Within optB88-vdW//rev-vdW-DF2, the NH₃ adsorbate on molybdenum (110) with ethylbenzene preadsorbed at an areal density of 1.1 nm⁻² (1.75 nm² cell, PhEt: ethylbenzene) (remark: the same calculation in rev-vdW-DF2 missed its lab check on clean surfaces; the clean surface's cell may differ in width) is found to have a change in adsorption energy from the clean surface (positive if weaker) of 0.09 eV.